compound  symmetry  case  method  remark  result
monoclinic HfO$_2$  P2$_1$/c, monoclinic  interstitial hydrogen atom paired with the oxygen self-interstitial, lowest-energy structure taken separately for each charge  r²SCAN  the pair may not be bound; the supercell may bias an open shell's anisotropy; not checked against measurements  slope of the formation energy with tensile biaxial strain in the (001) plane (charge +2, Fermi level at the valence band top) -84 meV/%; slope of the formation energy with tensile strain under uniaxial stress along [100] (charge +2, Fermi level at the valence band top) -4 meV/%
alpha-quartz SiO$_2$  -  interstitial silver atom, lowest-energy structure taken separately for each charge  r²SCAN  the supercell may bias an open shell's anisotropy; not checked against measurements  slope of the formation energy with tensile biaxial strain in the (001) plane (charge +2, Fermi level at the valence band top) -54 meV/%; slope of the formation energy with tensile strain under uniaxial stress along [100] (charge +2, Fermi level at the valence band top, minimum over orientations) -44 meV/%; slope of the formation energy with tensile strain under uniaxial stress along [100] (charge +2, Fermi level at the valence band top, maximum over orientations) 19 meV/%
bixbyite In$_2$O$_3$  Ia$\bar{3}$, cubic  indium-site rhodium, lowest-energy structure taken separately for each charge  HSE06  the supercell may bias an open shell's anisotropy; not checked against measurements  slope of the formation energy with tensile biaxial strain in the (001) plane (charge +2, Fermi level at the valence band top, minimum over orientations) 15 meV/%; slope of the formation energy with tensile biaxial strain in the (001) plane (charge +2, Fermi level at the valence band top, maximum over orientations) 62 meV/%; slope of the formation energy with tensile strain under uniaxial stress along [110] (charge +2, Fermi level at the valence band top, minimum over orientations) -6 meV/%; slope of the formation energy with tensile strain under uniaxial stress along [110] (charge +2, Fermi level at the valence band top, maximum over orientations) 48 meV/%
rock-salt MgO  -  oxygen-site carbon, lowest-energy structure taken separately for each charge  HSE06  the supercell may bias an open shell's anisotropy; not checked against measurements  slope of the formation energy with tensile biaxial strain in the (001) plane (charge -1, Fermi level at the valence band top) -139 meV/%; slope of the formation energy with tensile strain under uniaxial stress along [110] (charge -1, Fermi level at the valence band top, minimum over orientations) -87 meV/%; slope of the formation energy with tensile strain under uniaxial stress along [110] (charge -1, Fermi level at the valence band top, maximum over orientations) -45 meV/%
theta-Al2O3  C2/m  vacancy of O, in its lowest form at each charge  DD-r2SCAN  the supercell may bias an open shell's anisotropy; not checked against measurements  slope of the formation energy with tensile biaxial strain in the (001) plane (charge -1, Fermi level at the valence band top) 30 meV/%; slope of the formation energy with tensile strain under uniaxial stress along [100] (charge -1, Fermi level at the valence band top) -16 meV/%
InGaZnO$_4$  P2/m, monoclinic  zinc-on-gallium antisite paired with a zinc-on-gallium antisite, ordered cation distribution, stable (not metastable) configuration for each charge state  HSE06  the supercell may bias an open shell's anisotropy; not checked against measurements  slope of the formation energy with tensile biaxial strain in the (001) plane (charge -1, Fermi level at the valence band top) -111 meV/%; slope of the formation energy with tensile strain under uniaxial stress along [100] (charge -1, Fermi level at the valence band top) -8 meV/%
β-Si$_3$N$_4$  -  silicon-site iridium, lowest-energy structure taken separately for each charge  HSE06  the supercell may bias an open shell's anisotropy; not checked against measurements  slope of the formation energy with tensile biaxial strain in the (001) plane (charge 0) -147 meV/%; slope of the formation energy with tensile strain under uniaxial stress along [100] (charge 0, minimum over orientations) -178 meV/%; slope of the formation energy with tensile strain under uniaxial stress along [100] (charge 0, maximum over orientations) 41 meV/%
monoclinic ZrO$_2$  -  zirconium-site chromium, lowest-energy structure taken separately for each charge  DD-r2SCAN  the supercell may bias an open shell's anisotropy; not checked against measurements  slope of the formation energy with tensile biaxial strain in the (001) plane (charge -1, Fermi level at the valence band top) 84 meV/%; slope of the formation energy with tensile strain under uniaxial stress along [100] (charge -1, Fermi level at the valence band top) -31 meV/%
monoclinic Ga$_2$O$_3$  -  gallium-site iron, lowest-energy structure taken separately for each charge  HSE06  the supercell may bias an open shell's anisotropy; not checked against measurements  slope of the formation energy with tensile biaxial strain in the (001) plane (charge 0) -29 meV/%; slope of the formation energy with tensile strain under uniaxial stress along [100] (charge 0) -8 meV/%
sinoite (Si$_2$N$_2$O)  -  silicon monovacancy paired with an interstitial hydrogen atom, lowest-energy structure taken separately for each charge  r²SCAN  the supercell may bias an open shell's anisotropy; not checked against measurements  slope of the formation energy with tensile biaxial strain in the (001) plane (charge -2, Fermi level at the valence band top) -98 meV/%; slope of the formation energy with tensile strain under uniaxial stress along [100] (charge -2, Fermi level at the valence band top) -76 meV/%
HfZrO$_4$  Pc, monoclinic  oxygen-site sulfur, alloy with ordered site occupancies, energetically preferred defect structure taken separately for each charge  DD-r2SCAN  the supercell may bias an open shell's anisotropy; not checked against measurements  slope of the formation energy with tensile biaxial strain in the (001) plane (charge -1, Fermi level at the valence band top) -240 meV/%; slope of the formation energy with tensile strain under uniaxial stress along [100] (charge -1, Fermi level at the valence band top) -48 meV/%
cubic Y$_2$O$_3$  Ia$\bar{3}$, cubic  oxygen-site nitrogen, lowest-energy structure taken separately for each charge  r²SCAN  the supercell may bias an open shell's anisotropy; not checked against measurements  slope of the formation energy with tensile biaxial strain in the (001) plane (charge 0, minimum over orientations) -32 meV/%; slope of the formation energy with tensile biaxial strain in the (001) plane (charge 0, maximum over orientations) -16 meV/%; slope of the formation energy with tensile strain under uniaxial stress along [110] (charge 0, minimum over orientations) -30 meV/%; slope of the formation energy with tensile strain under uniaxial stress along [110] (charge 0, maximum over orientations) 5 meV/%